First-principles data

1. α-cristobalite SiO<sub>2</sub>(101) slab terminated by 4.9 single Si–OH groups per nm² of surface, etch step (*CH2)2(*O)SiF + HF(g) + NH3(g) → (*CH2)2SiF2 + *OH + NH3(g) (HF breaking the Si-O back bond, with NH3 as the proton's relay; CH2 in place of two of the site's O neighbours), 1.63 nm² cell: rev-vdW-DF2//r2SCAN+rVV10 (remark: not checked against measurements) E(slab with both reactants co-adsorbed) − E(slab) − ΣE(isolated molecules) -1.48 eV, reaction energy from separated reactants to separated products 0.06 eV, energy of the separated products relative to the separated reactants for the best site found -0.12 eV, energy change on forming the adsorbed products from the separated reactants -0.43 eV
2. the aqueous cleavage of the Si-O bond of SiF3-OPO(OH)2 (a cluster model of phosphosilicate glass) by water, 3 further explicit waters, in pure water, associative path: r2SCAN-D4/SMD//B3LYP-D4 (remark: this method missed its lab check; the change with temperature is unreliable) decadic logarithm of the Eyring–Polanyi rate per bond in s⁻¹ at 80 °C in neat water 9.5, decadic logarithm of the Eyring–Polanyi rate per bond in s⁻¹ at 160 °C in neat water 10.1
3. HfZrO<sub>4</sub> (HZO) (Pc), Ga on the Hf site complexed with Sc on the Hf site, polar orthorhombic phase, Hf and Zr in alternate (001) planes, charge -1, spin 1/2, about C1 symmetry, nucleus: Hf with 7 O at 2.03 to 2.26 Å, 3.75 Å from the atom with the most spin: PBEsol on HSE06 geometries (remark: this charge is never the stable one; the isotropic part lacks core polarization) isotropic component of the ¹⁷⁷Hf hyperfine tensor -5.76 MHz, ¹⁷⁷Hf dipolar HFC A<sub>dip</sub> (A∥ = A<sub>iso</sub> + 2A_dip) 0.09 MHz
4. hydroxylated monoclinic HfO2(001), with 7.6 bridging OH per nm², band of the O-H stretch of hydrogen-bonded OH bonded to two Hf (the highest in wavenumber of 3 such; one mode per cell) at the reacting site before the step O-H* + (O)2HfCl2* → (O)3HfCl* + HCl (earlier: HfCl4 binds at O-H and loses Cl as HCl, then the grafted group loses Cl as HCl to another O-H; one surface proton had also moved), 1.1 nm² cell: r2SCAN+rVV10 (remark: such values missed their lab check in r2SCAN+rVV10) harmonic frequency 3356 cm^-1, ω<sub>harm</sub> (D in place of H) 2444 cm^-1
5. gaseous As(NH2)(OtBu)2, name: aminobis(tert-butoxy)arsine: B2GP-PLYP-D3(BJ)//ωB97X-D3(BJ) (remark: not checked against measurements) first vertical ionization energy 8.69 eV, first adiabatic ionization energy 8.05 eV
6. Si(100)-(2×1), with one Br on each dimer atom, one impact of a neutral 5 eV F atom, incident along the normal, on a line that passes 0.93 Å from Br 2.1 Å above the top and 0.70 Å from Si at the top, slab at 0 K: r2SCAN molecular dynamics (remark: one trajectory, not a mean) kinetic energy of all atoms neither sputtered nor reflected at the end of the run (542 fs) 1.45 eV, ΔPE at the last time step (542 fs) 1.42 eV, cumulative energy removed by heat-bath damping at the end of the run (t = 542 fs) 0.72 eV
7. AlH(CH<sub>3</sub>)<sub>2</sub>* → AlH(CH<sub>3</sub>)* + CH<sub>3</sub>* on F-precovered (9.8 nm⁻²) Al/Ir-terminated IrAl(110), 1.02 nm² cell: RPBE//rev-vdW-DF2 (remark: the surface itself rearranges; the layer rearranges into a higher form than its reference, and a lower one may exist; an adsorbed state may be short-lived; it may split as it lands; the layer has a lower arrangement that the search missed; the saddle has no imaginary mode on a rigid slab; the search may have missed a lower arrangement of the layer; may include a further rebuilding of the surface) activation energy from the adsorbed reactant 0.33 eV
8. Cl on O's site in amorphous InGaZnO4, at an O site originally bonded to Ga at 1.83 Å, Zn at 1.93 Å, Zn at 1.96 Å: HSE06 (relaxed in HSE06) (remark: a learned potential made the glass; not checked against measurements; one site in one model; includes a lasting rearrangement of the glass) energy change on filling the oxygen vacancy from ½Cl<sub>2</sub> (charge 0 before and +1 after, Fermi level at the conduction band edge, negative if favourable) -3.16 eV, energy change on filling the oxygen vacancy from ½Cl<sub>2</sub> (charge +2 before and +1 after, Fermi level at the conduction band edge, negative if favourable) -2.65 eV
9. adsorbed F atom on an isolated MoS<sub>2</sub> monolayer (2H polytype) with both in-plane lattice constants expanded by 2%: r2SCAN+rVV10 with spin–orbit coupling (remark: such values missed their lab check) (+/0) charge transition level above the VBM 0.48 eV, (+/0) charge transition level below the CBM 0.81 eV, absolute (+1/0) transition level (vacuum level = 0) -5.53 eV, (0/−) charge transition level above the VBM 1.02 eV, (0/−) charge transition level below the CBM 0.27 eV, absolute (0/-1) transition level (vacuum level = 0) -4.99 eV
10. monoclinic ZrO2 (P21/c), Pt on Zr's site, net spin 1 μB at charge +1 and 0 μB at charge 0: r2SCAN meta-GGA (remark: the host also self-traps holes; from an extrapolated curve; such barriers missed their lab check, and real ones can be far lower) classical barrier to hole trapping by the defect in charge state 0, from configuration-coordinate curves 0.03 eV, hole capture barrier from Marcus theory (initial charge state 0) 0.03 eV
11. amorphous indium gallium zinc oxide with an atomic ratio of In:Ga:Zn = 1:2:1, O atom (bonded to 1 In and 2 Ga; 3.56 Å from the defect) at interstitial H (charge -1; as a hydroxyl; nearest metals Ga at 2.3 Å, Ga at 2.4 Å, In at 2.5 Å, Ga at 2.6 Å and In at 2.9 Å): HSE06 on r2SCAN geometries (remark: such values missed their lab check; a learned potential made the glass; metals trap two of the electrons, and in HSE06 such forms are almost never as stable as charge +1; includes a lasting rearrangement of the glass) ¹⁷O quadrupolar coupling constant C_Q 6.11 MHz
12. regular Si-O bond near the Hf<sub>0.5</sub>Zr<sub>0.5</sub>O<sub>2</sub>(100) (orthorhombic)/SiO<sub>2</sub> (amorphous) interface, 0.6 Å into the amorphous SiO2 from interface 1, total charge 0, reaction: Si-O + HCl → Si-Cl + H-O: r2SCAN+rVV10 (remark: one path at one site in one model; not checked against measurements) initial-state energy, E<sub>IS</sub>, with the lone neutral site and HCl in the gas phase as the energy zero -0.53 eV, ΔE<sub>TS</sub> vs. neutral site + HCl(g) 2.43 eV, final-state energy on the reaction path, measured from the unreacted neutral site and isolated HCl 0.43 eV